Computed values

Fe8Ga2AlZn (space group P-1) / LDA (remark: doubtful: it includes the strain energy of another functional's geometry) / enthalpy of formation -0.10 eV atom⁻¹